DFT results

Mg4 Ni1 Rh1(110) surface in P4/mmm, tetragonal, t$_{film}$ = 8.8 Å / PBEsol / calculated E$_{g}$: 0.00 eV
La2CoMnO6 in P21/c, (010) surface, 10.8 Å film / HSE06 / calculated E$_{g}$: 2.24 eV
Mg1 N2 V1(11$\bar{2}$0) surface in R$\bar{3}$m, rhombohedral, t$_{film}$ = 7.2 Å / HSE06 / calculated E$_{g}$: 0.00 eV
Cl6 Cs1 In1 V1(11$\bar{2}$0) surface in P312, trigonal, t$_{film}$ = 6.5 Å / HSE06 (remark: not the ground state) / calculated E$_{g}$: 2.51 eV
Y2Pd2Ga in P4/mbm / HSE06 / calculated E$_{g}$: 0.00 eV
C2 In1 S1 Sc4(11$\bar{2}$0) surface in P$\bar{6}$m2, hexagonal, t$_{film}$ = 6.7 Å / HSE06 / calculated E$_{g}$: 0.00 eV
AgBi2S3Cl in P21/m, (010) surface, 6.0 Å film / HSE06@PBE / calculated E$_{g}$: 1.90 eV
Ta2W2Mo in R-3m, (0001) surface, 13.7 Å film / HSE06 / calculated E$_{g}$: 0.00 eV
Si2 Y1, slab model of the (110) surface, ~8 Å thick, outermost Y replaced by Lu / HISS+SOC / calculated E$_{g}$: 0.00 eV
Hf3TiS4Se4 in Cm / HSE06+D3 / calculated E$_{g}$: 0.96 eV
Cu2 Li1 Se4 Ta1 in P$\bar{4}$2m, tetragonal / DD-RSH-CAM / calculated E$_{g}$: 3.00 eV
Cd6 S2 Se3 Te1 in P31m, trigonal / HSE06 / calculated E$_{g}$: 1.71 eV
Pb1 Pd1 Yb1(10$\bar{1}$0) surface in P$\bar{6}$2m, hexagonal, t$_{film}$ = 13.5 Å / HSE06 / calculated E$_{g}$: 0.00 eV
Ni1 P1 Rh1(10$\bar{1}$0) surface in P$\bar{6}$2m, hexagonal, t$_{film}$ = 10.2 Å / optB88-vdW / calculated E$_{g}$: 0.00 eV
Cu2 Hg1 Mg15 Rh3 in C2/m, monoclinic / SOGGA / calculated E$_{g}$: 0.00 eV
W2Ni3IrCo2 in Pm / r²SCAN / calculated E$_{g}$: 0.00 eV